DFT results

| Compound | Symmetry | Case | Theory | Remark | Result |
|---|---|---|---|---|---|
| CrMnPt6 | P4/mmm | -2% biaxial strain in the (110) plane | DFT-r2SCAN | doubtful | energy relative to the unstrained cell 13.28 meV/atom |
| alpha-copper indium diselenide | - | applied [001]–[100] shear of +5.4% | GAM | - | energy relative to the unstrained cell 6.928 meV/atom; shear stress 1.509 GPa |